Calculated properties

compound & space group & system & functional & result \\
\hline
ordered ReSe0.75Te1.25 & P3m1 & fixed W4Se3Te5 cell & rev-vdW-DF2 & avg. NN distance rNN 2.623 Å; mean distance d_avg of the 6 nearest atoms from the Re site 2.650 Å \\
In2Al5P2As5 & R3m & fixed Ga2Al5P2As5 cell & PBE & avg. NN distance rNN 2.417 Å; mean distance d_avg of the 4 nearest atoms from the In site 2.557 Å \\
Ga2AlP2As & P3m1 & fixed In2AlP2As cell & PBE & avg. NN distance rNN 2.525 Å; mean distance d_avg of the 4 nearest atoms from the Ga site 2.559 Å \\
Pd3Bi2S2 & R-3m & [0001]–[1-100] shear strain: +2.4% & PBEsol & avg. NN distance rNN 2.481 Å; shortest center-to-vertex distance in the Bi coordination polyhedron 2.801 Å; maximum first-shell bond length around bismuth 3.026 Å \\
La2Ni8AlGa & P-6m2 & +4.5% shear strain between [1-100] and [0001] & PBEsol & avg. NN distance rNN 2.466 Å; shortest center-to-vertex distance in the Ga coordination polyhedron 2.376 Å; maximum first-shell bond length around gallium 2.500 Å \\
HfCl4 & P2/c & uniaxially strained by +2% along [100], zero transverse strain & PBE+D3(BJ) & avg. NN distance rNN 2.378 Å; shortest center-to-vertex distance in the Cl coordination polyhedron 2.309 Å; maximum first-shell bond length around chlorine 2.648 Å \\
PbSi3C4 & Pmm2 & fixed SnSi3C4 cell & PBEsol & avg. NN distance rNN 1.911 Å; mean distance d_avg of the 4 nearest atoms from the Pb site 2.184 Å \\
SbB2N3 & Cmcm & fixed AlB2N3 cell & rev-vdW-DF2 & avg. NN distance rNN 1.467 Å; mean distance d_avg of the 3 nearest atoms from the Sb site 1.935 Å \\